* α-quartz SiO$_{2}$, ($\mathrm{P_{Si}}$ + $\mathrm{As_{Si}}$) complex, charge -1, spin 1/2, about C1 symmetry, nucleus: O with 1 Si at 1.57 Å and 1 As at 1.93 Å, 1.93 Å from the atom with the most spin: HSE06 (remark: this charge is never the stable one) principal component of A(¹⁷O) with the smallest absolute value -8.05 MHz, ¹⁷O HFC principal value A$_{ii}$ (second largest in magnitude) -9.68 MHz, principal component of A(¹⁷O) with the largest absolute value -37.4 MHz, core contribution to the ¹⁷O Fermi contact term 6.73 MHz
* monoclinic HfO$_{2}$, $\mathrm{Y_{Hf}}$, charge +1, spin 1, about C1 symmetry, nucleus: O with 3 Hf at 2.05 to 2.16 Å, 2.67 Å from the atom with the most spin: HSE06 (remark: a lower, rearranged state exists) principal component of A(¹⁷O) with the smallest absolute value 0.59 MHz, ¹⁷O HFC principal value A$_{ii}$ (second largest in magnitude) -0.74 MHz, principal component of A(¹⁷O) with the largest absolute value -13.5 MHz, core contribution to the ¹⁷O Fermi contact term 4.17 MHz
* α-Al2O3 (R-3c), N on O's site next to interstitial H, charge -1, spin 1/2, about C1 symmetry, nucleus: O with 4 Al at 1.86 to 1.97 Å and 1 H at 2.02 Å, 2.02 Å from the atom with the most spin: HSE06 (remark: this charge is never the stable one) principal component of A(¹⁷O) with the smallest absolute value -32.1 MHz, ¹⁷O HFC principal value A$_{ii}$ (second largest in magnitude) -32.2 MHz, principal component of A(¹⁷O) with the largest absolute value -60.2 MHz, core contribution to the ¹⁷O Fermi contact term 6.87 MHz